Q: What does r²SCAN give for Th2N2Se [P-3m1] (-1% uniaxial strain along [1-100]) (remark: without LO-TO splitting)?
A: The highest phonon wavenumber at q = 0 (without LO–TO splitting) is 488 1/cm.